DFT results

Q: What does r2SCAN+U give for orthorhombic NiCoF4 [Cmmm, No. 65]?
A: The saturation magnetic polarisation J_s is 0.17 T.